DFT results

Within HSE06+D3, Cs2Pt (space group P-3m1) is found to have a heat of formation of 0.10 eV atom⁻¹.